First-principles data

Task: estimate the r²SCAN result for trigonal Tb₂PBr₂ in P3̄m1, no. 164.
Answer: cell volume per atom 28 Å3/atom

Q: What does r2SCAN with the gap of G0W0@r2SCAN, with independent particles give for rhombohedral SrBi₂O₄ in R3̄m, no. 166 (gap: G0W0, wavelength: 193, period: 100, width: 30, height: 150)?
A: The thin-film refractive index (n) at λ = 193 nm is 2.24 and the imaginary part of the film's refractive index at 193 nm is 0.99.

Q: What does r²SCAN give for monoclinic FeIrSb₅Te(001) in C2/m, no. 12 (no spin)?
A: The surface energy per unit area is 0.9 J/m^2.

Q: What does HSE06 give for tetragonal SrCa₂Co₃N₃ in P4₂/mmc, no. 131?
A: The theoretical smallest direct band-gap energy E_g,dir is 0.68 eV.